Simulation summary

With MACE-MPA-0 (machine-learned potential), we obtain for orthorhombic Pd3Sb2 [Ibam, orthorhombic] a heat of formation of -0.44 eV/atom.

With PBEsol+DMFT, we obtain for the (10-10) surface of Nb2RhAl3 [P63/mmc] (4.5 Å film) a largest persistent d-electron local moment in the paramagnet of 0.213 μB, a max. instantaneous d moment of 1.768 μB and a ratio of the quasiparticle effective mass to the band mass of 1.127.

Calculations on trigonal WTa4C2N3 [P3m1, trigonal] with optB86b-vdW yield an electronic density of states near the Fermi level (within about 0.4 eV) of 0.294 states/eV per atom.

Calculations on monoclinic BiTeS(010) surface [C2/m, monoclinic] (8.5 Å slab) with PBEsol yield an E_vac − E_F of 4.60 eV.

In the lab, Al2O3 (R-3c) shows a = 4.765, c = 12.982 Å (sapphire, 293 K). With HSE06, we obtain for alpha-aluminium oxide [R-3c, rhombohedral] a lattice parameter along the a axis of 4.754 Å and a length of lattice vector c of 12.98 Å.

Calculations on neutral Ca on the Sc site in tetragonal AlPt2ScCa [I-4m2, tetragonal] (periodic cell with 45 atoms) with r²SCAN+SOC yield an electronic density of states near the Fermi level (within about 0.4 eV) of 0.490 states/eV per atom.

With optB88-vdW, we obtain for tetragonal RhRu4Ti5(110) surface [P4/mmm, tetragonal] (8.6 Å slab) an E_vac − E_F of 4.68 eV.

With PBEsol, we obtain for ZrInSb2 [Amm2] a lowest q = 0 optical phonon frequency ν_opt (minus sign if imaginary) of 62.76 1/cm.

With vdW-DF3-opt1, we obtain for orthorhombic Ir5Ti6(010) surface [Cmmm, orthorhombic] (19.0 Å slab) an electronic density of states near the Fermi level (within about 0.2 eV) of 0.781 states/eV per atom.

With PBEsol, we obtain for a Pb-on-Bi substitution (site 2 of 2) in a sheet of SnGeBi4Te8 (substitution level 1/8) (remark: doubtful) an E_vac − E_F of 5.15 eV.

With r2SCAN, we obtain for Pb substituting for Cr in Zn2CrAl3O8 [R-3m] (1 in 4) a maximum atom-resolved spin moment of 2.565 μB.

With r2SCAN, we obtain for the (10-10) surface of TiNb2Zn6 [P6/mmm] (18.9 Å film) an average nearest-neighbor distance of 2.564 Å, a slab thickness d between the centres of the outermost atoms of 17.24 Å and a minimum atomic pair distance r_min of 2.387 Å.

Calculations on neutral Hf on the Ti site in rhombohedral Hf2TiCr2N5 [R-3m, rhombohedral] (periodic cell with 40 atoms) with PBEsol yield an electronic density of states near the Fermi level (within about 0.4 eV) of 0.422 states/eV per atom, a spin polarisation in the vicinity of the Fermi level of 17.00 %, a total spin magnetic moment of the cell of 19.2 μB and a maximum atom-resolved spin moment of 2.117 μB.

With PBEsol, we obtain for orthorhombic KH2NiPO5 [Pmn21, orthorhombic] a directionally averaged hole effective mass (harmonic mean) of 2.187 m0 and a maximum atom-resolved spin moment of 1.597 μB.

With HSE06, we obtain for a neutral O interstitial defect in monoclinic Al3Ga4P4As3 [Cm, monoclinic] (periodic cell with 42 atoms) a maximum atomic displacement in the host lattice of 0.448 Å.

Calculations on monoclinic Ga3In5P4As4 [Cm, monoclinic] with GW (G0W0 from r²SCAN) yield a calculated electronic band gap of 1.01 eV.

Calculations on trigonal TiCdInCl6(11-20) surface [P312, trigonal] (9.9 Å slab) with r2SCAN yield a surface energy per unit area of 0.17 J/m^2.

Calculations on a Sb-on-Pb substitution (site 1 of 6) in trigonal Pb6SSe2Te3 [P3m1, trigonal] (substitution level 1/18) with r²SCAN+rVV10 yield a calculated maximum gap around the Fermi energy of 0.494 eV and a calculated energy gap between occupied and unoccupied states of 0.000 eV.

Calculations on vacancy-ordered double perovskite rubidium hexachlorozirconate(111) surface [Fm-3m, cubic] (5.8 Å slab) with LDA (remark: doubtful: it includes the strain energy of another functional's geometry) yield a surface energy per unit area of 0.16 J/m^2.

With r²SCAN0, we obtain for a neutral vacancy on the S sublattice (site 1 of 8) in trigonal PtSnTi2S8 [P3m1, trigonal] (periodic cell with 36 atoms) a calculated maximum gap around the Fermi energy of 1.159 eV and a calculated energy gap between occupied and unoccupied states of 0.000 eV.

Calculations on tetragonal Bi2Ag2Ba(100) surface [P4/nmm, tetragonal] (9.9 Å slab) with HSE12s yield a calculated electronic band gap of 0.00 eV.

Calculations on the (001) surface plane of cubic V (vanadium metal) [Pm-3n, cubic] (6.5 Å slab) with MS-PBEl yield an electronic density of states near the Fermi level (within about 0.2 eV) of 1.514 states/eV per atom.

With SCAN+rVV10, we obtain for a Cl-on-Te substitution in hexagonal palladium monotelluride (substitution level 1/16) an electronic density of states near the Fermi level (within about 0.4 eV) of 0.509 states/eV per atom.

With r2SCAN, we obtain for orthorhombic TlLiSSe [I212121, orthorhombic] a lattice parameter along the a axis of 5.799 Å, a b lattice parameter of 5.954 Å and a length of lattice vector c of 11.80 Å.